Computed values

| formula | symmetry | system | method | remark | result |
|---|---|---|---|---|---|
| Ni(Me-amd)2 adsorbed on Ni/Si-terminated NiSi(111) precovered with 2.6 Si per nm² | - | 1.54 nm² cell, Me-amd: N,N'-dimethylacetamidinate | rev-vdW-DF2 | the surface itself rearranges | shortest Ni–Si bond length between adsorbate and surface 2.19 Å; shortest Ni(adsorbate)–Ni(surface) bond length 2.55 Å; shortest N–Si bond length between adsorbate and surface 1.80 Å; d_max(Ni-N) within the adsorbate 1.98 Å; d_max(C-N) within the adsorbate 1.47 Å; d_C–C of the adsorbed species 1.50 Å |
| monoclinic HfO2 | P21/c | Ta on Hf's site, charge -1, spin 1, about C1 symmetry, nucleus: Hf with 7 O at 2.04 to 2.26 Å, 3.39 Å from the atom with the most spin | HSE | hardly checked against measurements for such a metal; the isotropic part lacks core polarization | hafnium-177 hyperfine interaction tensor eigenvalue closest to zero 5.85 MHz; ¹⁷⁷Hf A-tensor eigenvalue of intermediate magnitude 6.13 MHz; ¹⁷⁷Hf A-tensor eigenvalue of largest magnitude 6.35 MHz |
| oxidation reaction between H2O2(aq) and the silicon-germanium bond of Si(OSiH3)(GeH3)2-GeH3 (cluster representation of SiGe with its native oxide on top) | - | 3 further explicit waters, etchant at 1 mol/L, multistep oxidation | LC-ωPBE-D3(BJ)/SMD//B3LYP-D4 | this method missed its lab check | Gibbs energy change ΔG for forming the prereaction complex from the separated reactants at 25 °C 29.9 kJ mol⁻¹; G(adduct intermediate) − G(separated reactants) at 25 °C 88.5 kJ mol⁻¹; Gibbs energy of the second transition state relative to the separated reactants (Ge-O forms, Si-Ge breaks, O-O breaks and 2 H transfers, 25 °C) 121.9 kJ/mol; Gibbs free energy of the product complex relative to the separated reactants at 25 °C -418.3 kJ mol⁻¹ |
| clean molybdenum (110) surface | - | reaction MoO2Cl2 → MoO2Cl* + Cl* at a full inhibitor layer of butanal (bound by butanal → C4H7O* + ½ H2; 5.9 per nm²), 1.54 nm² cell | r²SCAN+rVV10 | not checked against measurements; the inhibitors move aside, over an unknown barrier | E(adsorbed products) − E(separated reactants) 0.49 eV |
| HF adsorbed on bare bixbyite In2O3(111) | - | coverage 0.56 per nm², intact | ωB97M-V//r²SCAN+rVV10 | not checked against measurements; at best metastable, as a reacted form is lower in r2SCAN+rVV10 | E_slab+ads − E_slab − E_ads,free -0.28 eV |
| SiH2I2 on O-precovered Ru(0001) (quarter monolayer, hcp hollows, 2×2 periodicity) | - | coverage 0.99 per nm², reacted: split into SiHI (on O and Ru), H (on Ru) and I (on Ru), 1 Si-H and 1 I-Si bonds opened | rev-vdW-DF2 | not checked against measurements; other products may be lower | ΔE_ads, reactive, from the gas phase (exothermic < 0) -3.68 eV |
| CH3NCH2 adsorbed on Si-terminated TiSi(210) (axes b < c < a) | - | - | detailed balance with unit sticking on rev-vdW-DF2 | this method missed its lab check on binding energies | log10 of the desorption rate constant in s⁻¹ at 200 °C 0.3; log10 of the desorption rate constant in s⁻¹ at 300 °C 3.3; log10 of the desorption rate constant in s⁻¹ at 400 °C 5.5 |
| low-density amorphous structure of InGaZnO4 at 5.53 grams per cubic centimetre | - | O atom (bonded to 1 In, 1 Ga and 2 Zn; 3.89 Å from the defect) at an O vacancy (charge +2; the missing O was bonded to 3 In and 1 Zn; nearest metals In at 2.2 Å, In at 2.4 Å, In at 2.8 Å, In at 3.3 Å and Zn at 3.5 Å) | r²SCAN | such values missed their lab check; a learned potential made the glass; includes a lasting rearrangement of the glass | nuclear quadrupole coupling constant C_Q of ¹⁷O 4.09 MHz; quadrupolar asymmetry parameter ηQ 0.56 |
| amorphous Si2N2O with 1.7 NH2, 3.4 OH and 3.4 NH per nm² | - | reaction O-[C3H9Si]* + MoO2Cl2 → O-MoOCl2(O[C3H9Si])* at a full inhibitor layer of (dimethylamino)trimethylsilane (bound by SiMe3(NMe2) + H* → SiC3H9* + C2H7N; 2.5 per nm²), 1.18 nm² cell, gas at 10 Pa | transition-state theory on rev-vdW-DF2//r²SCAN+rVV10 | not checked against measurements; its edge-sharing tetrahedra may be unusually reactive; one patch of a glass that a learned potential made; the product can fall back, so it assumes a further step that takes 1 s; the slab has a lower form; with estimated vibrations | log10 of the site-normalised net rate (s⁻¹) at 250 °C, parallel reactions not considered -15.7; log10 of the site-normalised net rate (s⁻¹) at 400 °C, parallel reactions not considered -14.1; log10 of the site-normalised net rate (s⁻¹) at 550 °C, parallel reactions not considered -14.2 |
| two-atom system of uncharged Zr and Os in free space | - | lowest electronic state found, classical scattering by the repulsive part of the potential, by centre-of-mass energy | scalar-relativistic LDA | not checked against measurements | σMT(E = 100 eV) 4.64 Å²; σMT(E = 300 eV) 3.20 Å²; σMT(E = 1000 eV) 1.91 Å²; σMT(E = 3000 eV) 1.07 Å² |
| Si-terminated fluorite NiSi2(111) / about 10 Å of melt-quenched TaN / Si-terminated fluorite NiSi2(111) junction | - | mean of 3 small samples, listed from the bottom up, close-packed rows parallel, the two leads twinned | r²SCAN | this method missed its lab check; a learned potential made the glass | W_sep (rigid) at the weakest rigid cut 2.63 J/m²; work of separation with relaxation, at the weakest rigid cut 2.35 J/m² |
| zinc-blende aluminum monophosphide | F-43m | Y incorporated on the Al sublattice (YAl), neutral, 1e20 defects/cm³ | HSE06 (partly with r²SCAN force constants) + T-matrix and Boltzmann transport | the same calculation in r2SCAN missed its lab check; from a small supercell, whose images affect the defect strongly | κ_lat at 300 K with boundary scattering (L = 20 nm) 11.0 W m⁻¹ K⁻¹; κ_lat at 300 K with boundary scattering (L = 100 nm) 21.1 W m⁻¹ K⁻¹; κ_lat at 300 K with boundary scattering (L = 1000 nm) 31.4 W m⁻¹ K⁻¹ |
| gas-phase reaction [Lu(OiPr)3]2 → 2 Lu(OiPr)3 | - | - | a collision-limit estimate on PBE0-D3(BJ) | not checked against measurements | common logarithm of an upper bound on the high-pressure-limit rate constant in s⁻¹ at 200 °C -10.0; common logarithm of an upper bound on the high-pressure-limit rate constant in s⁻¹ at 300 °C -4.0; common logarithm of an upper bound on the high-pressure-limit rate constant in s⁻¹ at 400 °C 0.2 |
| m-ZrO2(-111) hydroxylated with 4.5 bridging OH nm⁻² | - | reaction O-H* + MoCp2H2 → O-MoH(C5H5)2* + H2 (MoCp2H2 = bis(cyclopentadienyl)dihydridomolybdenum), 1.33 nm² cell, gas at 10 Pa | transition-state theory on HSE06-D3(BJ)//r²SCAN+rVV10 | r2SCAN+rVV10 missed its lab check on sticking probabilities; includes a rearrangement of the surface; with estimated vibrations | log10 of the site-normalised net rate (s⁻¹) at 150 °C, parallel reactions not considered -12.6; log10 of the site-normalised net rate (s⁻¹) at 250 °C, parallel reactions not considered -10.1; log10 of the site-normalised net rate (s⁻¹) at 350 °C, parallel reactions not considered -8.6; log10 of the site-normalised net rate (s⁻¹) at 450 °C, parallel reactions not considered -7.5 |
| Al2O3 in the amorphous state | - | reaction Al-O + H2S → Al-SH + H-O of one molecule with one Al-O bond, at one 1.77 Å bond picked for a low transition state, with the attacked Al bonded to 4 O, and the leaving O to 3 Al at angles of 91° and 138° to the bond | rev-vdW-DF2 on r²SCAN+rVV10 geometries | the same calculation in r2SCAN+rVV10 missed its lab check on reaction energies; a learned potential made the glass; other bonds change too; the search is unsure in glasses with a metal; the attacked bond doesn't fully break | energy change on reaction, starting from the free gas and the gas-free glass (negative when favoured) 0.61 eV |
| the reaction SiF2N(CH3)2* → SiFN(CH3)2* + F* on Si-terminated tetragonal MoSi2(112) | - | - | rev-vdW-DF2 | not checked against measurements; the surface itself rearranges | ΔE of reaction with adsorbates at infinite separation 0.22 eV |